Simulation summary

* amorphous InGaZnO4, O atom (bonded to 2 In and 1 Ga; 3.29 Å from the defect) at an O vacancy holding two H (charge +2; as one H on metal and a hydroxyl; the missing O was bonded to 2 In, 1 Ga and 1 Zn; nearest metals In at 2.0 Å, Zn at 2.1 Å, Ga at 2.3 Å, In at 2.8 Å and Zn at 3.2 Å): r2SCAN meta-GGA (remark: such values missed their lab check; a learned potential made the glass) nuclear quadrupole coupling constant C_Q of ¹⁷O 6.16 MHz, asymmetry parameter η of the electric field gradient tensor 0.23